α-cristobalite SiO2(101) with 4.9 single silanols per nm², band of the C-O stretch of CO bonded to Ru (the lower in wavenumber of 2 such; one mode per cell) at the reacting site before the step O-Ru(C5H5)(CO)2* + H2O → O-Ru(OH)(CO)2* + CpH (earlier: RuCpEt(CO)2 binds at O-H and loses Et as C2H6), 1.6 nm² cell
functional: PBEsol
remark: not checked against measurements
infrared intensity per cell for polarization perpendicular to the surface: 40 km/mol

amorphous indium-gallium oxide (1:5 In:Ga), In atom (bonded to 6 O; 2.95 Å from the defect) at interstitial H (charge +1; as a hydroxyl; nearest metals Ga at 2.3 Å, Ga at 2.5 Å, Ga at 2.7 Å, In at 2.9 Å and In at 3.1 Å)
functional: LAK on r2SCAN geometries
remark: such values missed their lab check, which had only other elements; a learned potential made the glass
quadrupole coupling constant C_Q of ¹¹⁵In: -135 MHz

GaN(10-10) surface with one NH2 bonded to each topmost Ga atom and one H to each topmost N atom, reaction N-H* + WF6 → N-WF5* + HF (first ligand exchange), periodic cell with a 0.99 nm² cross section
functional: HSE06-D3(BJ)//r2SCAN+rVV10
remark: other bonds change too
calculated thin-slab Eg at the TS including surface states: 3.61 eV
calculated energy gap of the reacted thin slab including surface states once any gaseous product has left: 3.60 eV
highest occupied level of the slab relative to the vacuum level after the reaction and removal of any gaseous product: -7.77 eV
lowest unoccupied eigenvalue of the final-state slab (E_vac = 0, any gas-phase product removed): -4.17 eV

HCl(ads) on (Al,Rh)-terminated RhAl(110) with P preadsorbed at 7.9 nm⁻², simulation cell of 1.01 nm² in the surface plane
functional: r2SCAN+rVV10//rev-vdW-DF2
remark: the same calculation in rev-vdW-DF2 missed its lab check on clean surfaces; the layer has a lower arrangement that the search missed; the search may have missed a lower arrangement of the layer
ΔE_ads (negative for stable adsorption): -0.40 eV

OsSi (Pm-3m), unsupported (110) film with a thickness of 1.87 nm, made, 9-layer slab
functional: PBEsol on rescaled r2SCAN geometries
density of states at the Fermi level: 0.364 states/(eV atom)

the reaction SiCl2N(CH3)2* → SiClN(CH3)2* + Cl* on Sc/Si-terminated ScSi(010) (axes c < a < b)
functional: RPBE//rev-vdW-DF2
remark: not checked against measurements
ΔrE for separately adsorbed species: -0.61 eV

amorphous Ga-Zn oxide (Ga:Zn = 1:2), O atom (bonded to 2 Ga and 2 Zn; to 1 Ga and 3 Zn without the defect; 3.55 Å from the defect) at an O vacancy (charge 0; the missing O was bonded to 2 Ga and 1 Zn; nearest metals Zn at 1.5 Å, Ga at 1.9 Å, Ga at 2.4 Å, Ga at 2.9 Å and Zn at 3.2 Å)
functional: HSE06 on r2SCAN geometries
remark: such values missed their lab check; a learned potential made the glass; includes a lasting rearrangement of the glass
electric quadrupole coupling constant C_Q of the O-17 nucleus: 2.79 MHz

TiB2 (P6/mmm), Y diffusing by the vacancy mechanism, replacing titanium, with a titanium-site vacancy as its partner
functional: r2SCAN
Bader atomic charge of yttrium in the transition-state configuration: 1.53 e
transition-state yttrium magnetic moment: 0 μB
defect relaxation volume in the saddle-point configuration: 14.5 Å³
minimum Y-B distance at the transition state: 2.44 Å
minimum Y-Ti distance at the transition state: 3.00 Å

gaseous La(allyl)3, name: tris(allyl)lanthanum
functional: r2SCAN-D4//ωB97X-D3(BJ)
remark: not checked against measurements
first vertical ionization energy: 6.80 eV
adiabatic ionisation potential (AIP): 6.67 eV
adiabatic electron affinity (EA_a): 0.47 eV
anion vertical detachment energy: 0.56 eV

amorphous gallium-zinc oxide (1:1 Ga:Zn), O atom (bonded to 1 Ga and 3 Zn; 2.82 Å from the defect) at interstitial H (charge -1; as H on metal; nearest metals Zn at 1.6 Å, Zn at 2.0 Å, Zn at 3.2 Å, Ga at 3.2 Å and Zn at 3.5 Å)
functional: r2SCAN
remark: not checked against measurements; a learned potential made the glass; usually not the lowest form at this charge; without the cell's charged background, about 0.2 eV higher per unit of positive charge; with the core hole its sign may differ
initial-state contribution to the O 1s binding energy shift from the average over O atoms in the defect-free film: -0.23 eV
initial-state ΔBE(O 1s) vs. the same atom without the defect: -0.24 eV

Pmc21 MgZnO2 doped with 2.6×10^21 cm^-3 Mo on Zn sites (12.5% substitution), long-range-ordered alloy, q = 0 dopant with periodic images, r2SCAN lattice of the undoped host, site point group m, no SOC
functional: TASK on r2SCAN geometries
remark: not checked against measurements; the host is distorted throughout the cell; another form is close in energy, and other methods may prefer it; the valence band edge is ill-defined
dopant-induced shift ΔE of the lowest-lying sublevel of the majority-spin valence-band edge: -0.548 eV
spectral weight, lowest split VBM level (majority spin): 13 %
energy of the second-lowest majority-spin VBM-derived level relative to the undoped VBM: -0.070 eV
majority-spin spectral weight of the second-lowest VBM sublevel: 39 %

reaction NiCp(NO)* → Ni(Cp)* + NO* on Ni/Si-terminated NiSi(111) precovered with 5.2 Cl per nm², simulation cell of 1.16 nm² in the surface plane
functional: harmonic transition-state theory on rev-vdW-DF2
remark: this method missed its lab check on clean surfaces' barriers; the layer rearranges into a higher form than its reference, and a lower one may exist; the search may have missed a lower arrangement of the layer; may be too fast, as any rise to the separated fragments isn't counted
log10(k1/s⁻¹), forward step, T = 200 °C: 6.1
log10(k1/s⁻¹), forward step, T = 300 °C: 7.2
log10(k1/s⁻¹), forward step, T = 400 °C: 8.0
log10(sr) at 300 °C, with sr the reactive sticking coefficient without blocking by the layer: 0.0

monoclinic ZrO2, complex formed by an Y atom occupying a Zr lattice site and a F atom occupying an O lattice site, global-minimum configuration found for each charge state
functional: DD-r2SCAN
remark: the supercell may bias an open shell's anisotropy; not checked against measurements
gradient of formation energy against tensile biaxial strain, (001) plane, charge +1, p-type limit (EF at VBM): -103 meV/%
formation energy change per unit tensile strain under [100] uniaxial stress, q = +1, EF at the valence band maximum: -16 meV/%

amorphous In2O3 (a-In2O3), O atom (bonded to 3 In; 3.31 Å from the defect) at an O vacancy (charge +2; the missing O was bonded to 3 In; nearest metals In at 2.3 Å, In at 2.4 Å, In at 3.3 Å, In at 3.4 Å and In at 4.0 Å)
functional: r2SCAN
remark: such values missed their lab check; a learned potential made the glass; includes a lasting rearrangement of the glass
electric quadrupole coupling constant C_Q of the O-17 nucleus: 4.04 MHz
electric-field-gradient (EFG) asymmetry η: 0.59

CoPtO2 delafossite
functional: RPBE + Boltzmann transport
remark: the same calculation in r2SCAN missed its lab check
electron mean free path λ along a at 295 K, from the ρλ product and the phonon-limited resistivity: 48.5 nm
electron mean free path λ along c at 295 K, from the ρλ product and the phonon-limited resistivity: 21.0 nm
current-weighted electron MFP along a at 295 K: 50.3 nm
electron mean free path along [001], weighted by contribution to the current, at 295 K: 28.8 nm

W(110) with half a monolayer of O adsorbed at three-fold hollows in a (2×1) pattern, N atom (in NH2; bonded to 2 H, and to 2 W of the surface) of the adsorbed product of the step NH3 → NH2* + H* (NH3 dissociates at a bond to H), coverage = 0.88/nm2
functional: r2SCAN+rVV10
remark: the product may have lower forms
N–H bond length: 1.02 Å
shortest adsorbate–surface N–W distance: 2.13 Å
length of the longest bond from nitrogen to surface tungsten: 2.15 Å
vertical position with respect to the top non-H surface atom prior to adsorption: 0.6 Å

amorphous In-Ga-Zn oxide (In:Ga:Zn = 3:1:2), H atom (neighbours Zn at 1.65 Å (which has 3 O), Zn at 1.87 Å (3 O); nearest O at 2.39 and 2.74 Å) at an O vacancy with one H 2.8 Å away (charge -1; as H on metal; the missing O was bonded to 2 In, 1 Ga and 1 Zn; the metals nearest to the vacant site are In at 1.5 Å, In at 2.1 Å, Zn at 2.2 Å, Ga at 2.2 Å and Ga at 3.4 Å)
functional: r2SCAN
remark: such values missed their lab check, which had only other elements; a learned potential made the glass; metals trap two of the electrons, and in HSE06 such forms are almost never as stable as charge +1
C_Q (e²qQ/h) of ²H: 0.048 MHz
electric-field-gradient (EFG) asymmetry η: 0.47

InAlP2 (P-4m2), Pd atom occupying an Al lattice site
functional: HSE06
remark: less sure for a partly filled d or f shell
trap level Et − Ev (+1/0): 0.27 eV
trap depth Ec − Et (+1/0): 2.00 eV
trap level Et − Ev (0/-1): 0.76 eV
trap depth Ec − Et (0/-1): 1.51 eV
trap level Et − Ev (-1/-2): 1.58 eV
trap depth Ec − Et (-1/-2): 0.68 eV

wurtzite AlN, Fe atom occupying an Al lattice site, charge -1, spin 2, about Cs symmetry, nucleus: Fe with 4 N at 2.02 to 2.08 Å, part of the defect and with the most spin
functional: PBEsol on HSE06 geometries
remark: not a gapped ground state in this method
∫(ρ↑ − ρ↓) dV over the atom's Voronoi cell: 3.378 electrons

Si0.5Ge0.5(100)(2×1) with one F per dimer atom, etch step (*Ge)(*Si)(*SiF)GeF + F(g) → (*Ge)(*Si)GeF2 + *SiF• (F• breaking the Ge-Si dimer bond, from the Ge side), at a site where one Ge atom starts bonded to F at 1.74, Si at 2.40, Si at 2.47, Ge at 2.44 Å, 1.22 nm² cell
functional: r2SCAN+rVV10
remark: this method missed its lab check on barriers; a barrierless path may exist; a lower path may exist; any barrier to the etchant's arrival is left out; its electronic state is in doubt; one random arrangement of the alloy; semilocal DFT tends to lower or remove radicals' barriers; the saddle covers only a later part of the step; the saddle covers only part of the step
backward reaction barrier: 0.45 eV

zinc-blende ZnS(110) surface at a H2S coverage of one per top Zn, with one third of the H2S present as SH + H, reaction S-H* + WF6 → S-WF5* + HF (first ligand exchange), 1.22 nm² slab cell
functional: transition-state theory on ωB97M-V//r2SCAN+rVV10
remark: r2SCAN+rVV10 missed its lab check on barriers; the reference surface relaxed to a lower form
log10 of the surface reaction rate constant in s⁻¹, starting from the adsorbed state, at 300 °C: 3.9
log10 of the surface reaction rate constant in s⁻¹, starting from the adsorbed state, at 400 °C: 5.2

S solute at the Σ7(0001) twist GB in hcp Ru, solute in place of Ru, solute density per area 0.75 nm⁻²
functional: LAK + Landauer transport
remark: the same calculation in r2SCAN missed its lab check on pure metals' clean boundaries; may not be converged
ΔγGB (specific resistance change from the clean GB): 0.004 fΩ m²
RA: 0.637 fΩ m²
electron reflection coefficient R (mean): 51.9 %
ballistic Landauer conductance per unit area: 0.8145 ×10¹⁵ S/m²

In-Ga-Zn oxide (amorphous, 1:3:6 metal atomic ratio), O atom (bonded to 2 Ga and 1 Zn; to 2 Ga and 2 Zn without the defect; 3.15 Å from the defect) at an O vacancy (charge +2; the missing O was bonded to 1 Ga and 3 Zn; nearest metals Zn at 2.0 Å, Zn at 2.0 Å, Ga at 2.2 Å, Zn at 2.8 Å and Ga at 3.0 Å)
functional: HSE06 on r2SCAN geometries
remark: such values missed their lab check; a learned potential made the glass; includes a lasting rearrangement of the glass
electric quadrupole coupling constant C_Q of the O-17 nucleus: 4.50 MHz

amorphous In-Ga-Zn oxide (In:Ga:Zn = 5:1:6), In atom (bonded to 5 O; 2.76 Å from the defect) at an O vacancy holding one H (charge +1; as H on metal; the missing O was bonded to 3 In and 1 Zn; nearest metals Zn at 2.0 Å, In at 2.3 Å, In at 2.4 Å, In at 2.8 Å and In at 2.8 Å)
functional: r2SCAN
remark: such values missed their lab check, which had only other elements; a learned potential made the glass; the sign means little, as η is near 1
quadrupole coupling constant C_Q of ¹¹⁵In: -154 MHz
electric-field-gradient (EFG) asymmetry η: 0.97

amorphous Si3N4 slab bearing 4.3 NH2 and 4.3 NH per square nanometer of surface, etch step (*N)2(*NH)SiF + H2O(g) → (*N)2SiF(OH)···*NH2 (H2O adding across the Si-N back bond (to *NH)), Si with F at 1.61 Å and N at 1.70, 1.78 and 1.82 Å in the initial state, 1.16 nm² per cell
functional: RPBE//r2SCAN+rVV10
remark: not checked against measurements; its edge-sharing tetrahedra may be unusually reactive; one patch of a glass that a learned potential made; one site of one small amorphous model; other bonds change too; the surface is metastable, as it has a lower form
relative energy of the product (separated reactants = 0): -2.10 eV

In-Ga-Zn oxide (amorphous, 1:4:1 metal atomic ratio), O atom (bonded to 3 Ga; 3.75 Å from the defect) at an O vacancy holding two H (charge 0; as two H on metals; the missing O was bonded to 3 Ga; nearest metals Ga at 2.1 Å, Ga at 2.3 Å, Ga at 2.9 Å, Zn at 3.0 Å and Ga at 3.2 Å)
functional: r2SCAN
remark: such values missed their lab check; a learned potential made the glass; includes a lasting rearrangement of the glass
electric quadrupole coupling constant C_Q of the O-17 nucleus: 5.22 MHz
electric-field-gradient (EFG) asymmetry η: 0.20

the gas-phase dissociative ionization e⁻ + YCp2H → YCpH + Cp⁺ + 2 e⁻
functional: PBE0-D3(BJ)//ωB97X-D3(BJ)
remark: not checked against measurements
thermochemical onset at 0 K: 12.75 eV

CH3I(a) → CH3(a) + I(a) on the Si-terminated (110) face of Mo5Si3
functional: rev-vdW-DF2
remark: this method missed its lab check
Ea from the adsorbed reactant: 0.72 eV
apparent activation barrier, referenced to the gas-phase reactant: -0.20 eV

gaseous W(GeH3O)(OH)Cl2
functional: ωB97M-V//ωB97X-D3(BJ)
remark: strong spin-orbit coupling is left out
singlet–triplet splitting E(S) − E(T): 19.6 kJ/mol

m-HfO2, complex formed by a missing O atom and a Zr atom occupying a Hf lattice site, charge -1, spin 1/2, on the O site with 4 Hf at a mean 2.20 Å, about C1 symmetry, nucleus: Hf with 6 O at 2.08 to 2.21 Å, 3.27 Å from the atom with the most spin
functional: HSE06
remark: hardly checked against measurements for such a metal; the orbital term is left out, and may be large; the isotropic part lacks core polarization
¹⁷⁷Hf A-tensor eigenvalue of smallest magnitude: -8.11 MHz
intermediate-magnitude principal value of the ¹⁷⁷Hf hyperfine tensor: -22.9 MHz
hafnium-177 hyperfine interaction tensor eigenvalue farthest from zero: -26.0 MHz

amorphous In-Ga-Zn oxide (In:Ga:Zn = 1:2:1), In atom (bonded to 5 O; 3.35 Å from the defect) at interstitial H (charge -1; as H on metal; nearest metals Zn at 1.7 Å, Ga at 1.9 Å, Zn at 2.4 Å, Ga at 2.5 Å and In at 3.4 Å)
functional: LAK on r2SCAN geometries
remark: such values missed their lab check, which had only other elements; a learned potential made the glass; usually not the lowest form at this charge
quadrupole coupling constant C_Q of ¹¹⁵In: 211 MHz

wet-etch reaction in which aqueous HF2⁻ breaks the Si-Si bond of silicon modeled as a Si(SiH3)F2-SiH3 cluster, explicit solvation by 2 further H2O, 1 mol dm⁻³ etchant, by an associative mechanism
functional: DLPNO-CCSD(T)/CBS//B3LYP-D4 plus ωB97M-V/SMD solvation
remark: this method missed its lab check
G_rel of the reactant complex (RC) at 25 °C, with the infinitely separated reactants set to zero: 26.8 kJ/mol
ΔG of the first intermediate (adduct) vs. separated reactants at 25 °C: 2.4 kJ/mol
relative Gibbs energy of TS2 (Si-Si cleavage, 25 °C, separated reactants = 0): 64.2 kJ/mol
relative Gibbs energy ΔG of INT2 (bond cleaved, incoming group bound to the central atom, 25 °C, separated reactants as zero): 57.6 kJ/mol
Gibbs energy ΔG of the post-reactive complex relative to the reactants at infinite separation (25 °C): -140.3 kJ/mol